Calculated properties

transition-state theory with Eckart tunneling on ωB97M-V//ωB97X-D3(BJ) run on the gas-phase protolysis RuOF4 + CH3CH(CH3)OH → RuO(CH3CH(CH3)O)F3 + HF (remark: this method missed its lab check on rates; overstated, as the saddle lies below the reactants) finished: log₁₀[k∞(100 °C)/(cm³ molec⁻¹ s⁻¹)] = -13.7, log₁₀[k∞(200 °C)/(cm³ molec⁻¹ s⁻¹)] = -14.0, log₁₀[k∞(300 °C)/(cm³ molec⁻¹ s⁻¹)] = -14.2, log₁₀[k∞(400 °C)/(cm³ molec⁻¹ s⁻¹)] = -14.3
transition-state theory with Eckart tunneling on PBE0-D3(BJ)//ωB97X-D3(BJ) (ωB97X-V for some structures) run on the gas-phase protolysis Ru(Me-amd)2(CO)2 + (CH3)3CNH2 → Ru((CH3)3CNH)(Me-amd)(CO)2 + HMe-amd, HMe-amd: N,N'-dimethylacetamidine, Me-amd: N,N'-dimethylacetamidinate (remark: the same calculation in ωB97M-V missed its lab check on rates; in ωB97M-V at 300 °C it's limited by the products' separation, so only an upper bound; overstated, as the saddle lies below the reactants; a second search found a slower path, over a saddle) finished: log₁₀[k∞(100 °C)/(cm³ molec⁻¹ s⁻¹)] = -23.3, log₁₀[k∞(200 °C)/(cm³ molec⁻¹ s⁻¹)] = -20.1, log₁₀[k∞(300 °C)/(cm³ molec⁻¹ s⁻¹)] = -17.9, log₁₀[k∞(400 °C)/(cm³ molec⁻¹ s⁻¹)] = -16.4
transition-state theory with Eckart tunneling on PBE0-D3(BJ)//ωB97X-D3(BJ) run on the gas-phase protolysis Al(C2H5)3 + HBr → Al(C2H5)2Br + C2H6 (remark: the same calculation in ωB97M-V missed its lab check on rates; overstated, as the saddle lies below the reactants) finished: log₁₀[k∞(100 °C)/(cm³ molec⁻¹ s⁻¹)] = -10.9, log₁₀[k∞(200 °C)/(cm³ molec⁻¹ s⁻¹)] = -11.4, log₁₀[k∞(300 °C)/(cm³ molec⁻¹ s⁻¹)] = -11.7, log₁₀[k∞(400 °C)/(cm³ molec⁻¹ s⁻¹)] = -11.9
transition-state theory with Eckart tunneling on ωB97M-V//ωB97X-D3(BJ) run on the gas-phase protolysis MoBr4 + (CH3)3CNH2 → Mo((CH3)3CNH)Br3 + HBr (remark: this method missed its lab check on rates) finished: log₁₀[k∞(100 °C)/(cm³ molec⁻¹ s⁻¹)] = -20.3, log₁₀[k∞(200 °C)/(cm³ molec⁻¹ s⁻¹)] = -19.2, log₁₀[k∞(300 °C)/(cm³ molec⁻¹ s⁻¹)] = -18.4, log₁₀[k∞(400 °C)/(cm³ molec⁻¹ s⁻¹)] = -17.8
transition-state theory with Eckart tunneling on PW6B95-D3(BJ)//ωB97X-D3(BJ) run on gas-phase formation of Ti(OH)4 and HCl from Ti(OH)3Cl and H2O by protonolysis (remark: the same calculation in ωB97M-V missed its lab check on rates) finished: log₁₀[k∞(100 °C)/(cm³ molec⁻¹ s⁻¹)] = -17.6, log₁₀[k∞(200 °C)/(cm³ molec⁻¹ s⁻¹)] = -16.8, log₁₀[k∞(300 °C)/(cm³ molec⁻¹ s⁻¹)] = -16.2, log₁₀[k∞(400 °C)/(cm³ molec⁻¹ s⁻¹)] = -15.8
transition-state theory with Eckart tunneling on ωB97M-V//ωB97X-D3(BJ) run on gas-phase reaction between Zn(C2H5)2 and atomic O yielding Zn(CH3CH)(C2H5) and OH by abstraction (remark: in ωB97M-V at 300 °C it's limited by collisions, so only an upper bound; overstated, as the saddle lies below the reactants; the pair may be trapped as a complex) finished: log₁₀[k∞(100 °C)/(cm³ molec⁻¹ s⁻¹)] = -9.2, log₁₀[k∞(200 °C)/(cm³ molec⁻¹ s⁻¹)] = -9.2, log₁₀[k∞(300 °C)/(cm³ molec⁻¹ s⁻¹)] = -9.1, log₁₀[k∞(400 °C)/(cm³ molec⁻¹ s⁻¹)] = -9.1
transition-state theory with Eckart tunneling on PBE0-D3(BJ)//ωB97X-D3(BJ) run on gas-phase reaction between Nb(CH3)3Cl2 and atomic Cl yielding Nb(CH2)(CH3)2Cl2 and HCl by abstraction (remark: not checked against measurements) finished: log₁₀[k∞(100 °C)/(cm³ molec⁻¹ s⁻¹)] = -9.4, log₁₀[k∞(200 °C)/(cm³ molec⁻¹ s⁻¹)] = -9.4, log₁₀[k∞(300 °C)/(cm³ molec⁻¹ s⁻¹)] = -9.4, log₁₀[k∞(400 °C)/(cm³ molec⁻¹ s⁻¹)] = -9.4
transition-state theory with Eckart tunneling on r2SCAN-D4//ωB97X-D3(BJ) run on gas-phase formation of Ta(CH3)3(NH2)2 and HCl from Ta(CH3)3(NH2)Cl and NH3 by protonolysis (remark: the same calculation in ωB97M-V missed its lab check on rates; a lower saddle may exist) finished: log₁₀[k∞(100 °C)/(cm³ molec⁻¹ s⁻¹)] = -23.2, log₁₀[k∞(200 °C)/(cm³ molec⁻¹ s⁻¹)] = -20.5, log₁₀[k∞(300 °C)/(cm³ molec⁻¹ s⁻¹)] = -19.0, log₁₀[k∞(400 °C)/(cm³ molec⁻¹ s⁻¹)] = -18.1
transition-state theory with Eckart tunneling on r2SCAN-D4//ωB97X-D3(BJ) run on O-transfer channel of the gas-phase Ru(CH2CHCHCH2)(CO)2 + N2O reaction leading to RuO(CH2CHCHCH2)(CO)2 + N2 (remark: the same calculation in ωB97M-V missed its lab check on rates; a far lower saddle may exist) finished: log₁₀[k∞(100 °C)/(cm³ molec⁻¹ s⁻¹)] = -27.2, log₁₀[k∞(200 °C)/(cm³ molec⁻¹ s⁻¹)] = -24.3, log₁₀[k∞(300 °C)/(cm³ molec⁻¹ s⁻¹)] = -22.4, log₁₀[k∞(400 °C)/(cm³ molec⁻¹ s⁻¹)] = -21.0
transition-state theory with Eckart tunneling on ωB97M-V//ωB97X-D3(BJ) run on gas-phase formation of SiF3CH3 and CH4 from SiF2(CH3)2 and HF by protonolysis (remark: this method missed its lab check on rates) finished: log₁₀[k∞(100 °C)/(cm³ molec⁻¹ s⁻¹)] = -31.9, log₁₀[k∞(200 °C)/(cm³ molec⁻¹ s⁻¹)] = -28.0, log₁₀[k∞(300 °C)/(cm³ molec⁻¹ s⁻¹)] = -25.4, log₁₀[k∞(400 °C)/(cm³ molec⁻¹ s⁻¹)] = -23.6
transition-state theory with Eckart tunneling on r2SCAN-D4//ωB97X-D3(BJ) run on gas-phase ligand exchange Sc(Me-amd)Cp2 + BH3 → ScHCp2 + BH2N(C(CH3)(NCH3))(CH3), Me-amd: N,N'-dimethylacetamidinate (remark: not checked against measurements; the pair may be trapped as a complex) finished: log₁₀[k∞(100 °C)/(cm³ molec⁻¹ s⁻¹)] = -22.1, log₁₀[k∞(200 °C)/(cm³ molec⁻¹ s⁻¹)] = -20.5, log₁₀[k∞(300 °C)/(cm³ molec⁻¹ s⁻¹)] = -19.5, log₁₀[k∞(400 °C)/(cm³ molec⁻¹ s⁻¹)] = -18.7
transition-state theory with Eckart tunneling on PW6B95-D3(BJ)//ωB97X-D3(BJ) (ωB97X-V for some structures) run on the gas-phase oxygen transfer Ru(cymene) + N2O → RuO(cymene) + N2, cymene: p-cymene (remark: the same calculation in ωB97M-V missed its lab check on rates; needs a change of spin, so may be far slower; overstated, as the saddle lies below the reactants; a far lower saddle may exist) finished: decadic logarithm of the infinite-pressure rate coefficient in cm³ s⁻¹ molecule⁻¹ for the triplet route at 100 °C = -12.0, decadic logarithm of the infinite-pressure rate coefficient in cm³ s⁻¹ molecule⁻¹ for the triplet route at 200 °C = -12.5, decadic logarithm of the infinite-pressure rate coefficient in cm³ s⁻¹ molecule⁻¹ for the triplet route at 300 °C = -12.8, decadic logarithm of the infinite-pressure rate coefficient in cm³ s⁻¹ molecule⁻¹ for the triplet route at 400 °C = -13.1
transition-state theory with Eckart tunneling on CCSD(T)//ωB97X-D3(BJ) run on gas-phase abstraction pathway from IrCl(CO)3 + CH3 to Ir(CO)3 + CH3Cl (remark: not checked against measurements; strong spin-orbit coupling is left out; its basis overbinds saddles with such heavy atoms, so the barrier is probably too low) finished: log₁₀[k∞(100 °C)/(cm³ molec⁻¹ s⁻¹)] = -23.9, log₁₀[k∞(200 °C)/(cm³ molec⁻¹ s⁻¹)] = -21.5, log₁₀[k∞(300 °C)/(cm³ molec⁻¹ s⁻¹)] = -19.9, log₁₀[k∞(400 °C)/(cm³ molec⁻¹ s⁻¹)] = -18.7
transition-state theory with Eckart tunneling on PW6B95-D3(BJ)//ωB97X-D3(BJ) run on gas-phase formation of WCl2F4 and HF from WClF5 and HCl by protonolysis (remark: the same calculation in ωB97M-V missed its lab check on rates) finished: log₁₀[k∞(100 °C)/(cm³ molec⁻¹ s⁻¹)] = -27.8, log₁₀[k∞(200 °C)/(cm³ molec⁻¹ s⁻¹)] = -24.7, log₁₀[k∞(300 °C)/(cm³ molec⁻¹ s⁻¹)] = -22.6, log₁₀[k∞(400 °C)/(cm³ molec⁻¹ s⁻¹)] = -21.2
transition-state theory with Eckart tunneling on ωB97M-V//ωB97X-D3(BJ) run on the gas-phase silylation IrCl(CO)3 + SiHCl3 → Ir(SiCl3)(CO)3 + HCl (remark: not checked against measurements) finished: log₁₀[k∞(100 °C)/(cm³ molec⁻¹ s⁻¹)] = -21.7, log₁₀[k∞(200 °C)/(cm³ molec⁻¹ s⁻¹)] = -20.4, log₁₀[k∞(300 °C)/(cm³ molec⁻¹ s⁻¹)] = -19.6, log₁₀[k∞(400 °C)/(cm³ molec⁻¹ s⁻¹)] = -19.0
transition-state theory with Eckart tunneling on CCSD(T)//ωB97X-D3(BJ) run on the gas-phase protolysis NbH2F3 + H2 → NbH3F2 + HF (remark: the same calculation in ωB97M-V missed its lab check on rates; its basis overbinds saddles with such heavy atoms, so the barrier is probably too low) finished: log₁₀[k∞(100 °C)/(cm³ molec⁻¹ s⁻¹)] = -28.6, log₁₀[k∞(200 °C)/(cm³ molec⁻¹ s⁻¹)] = -25.1, log₁₀[k∞(300 °C)/(cm³ molec⁻¹ s⁻¹)] = -22.8, log₁₀[k∞(400 °C)/(cm³ molec⁻¹ s⁻¹)] = -21.2